polar orthorhombic HfO₂ [Pca2₁, orthorhombic], complex formed by C at the O position and C at the O position, charge +4, at a 4-fold site of O, C1 symmetry, local vibrational mode: the 3rd highest of 4 by RPBE at r2SCAN's lattice (remark: its lab check passed, but had no case like this) -> wave number within the harmonic approximation 933 cm⁻¹
diamond cubic Si, complex formed by Au at a substitutional site and S at a substitutional site, charge 0, spin 1/2, about Cs symmetry, nucleus: Si with 4 Si at 2.36 to 2.37 Å, 3.8 Å from the atom with the most spin, mean of 2 alike by r2SCAN on HSE06 geometries (remark: the isotropic part lacks core polarization) -> Fermi-contact hyperfine coupling a for silicon-29 -27.0 MHz, silicon-29 dipolar hyperfine coupling constant (A∥ − A_iso)/2 -3.67 MHz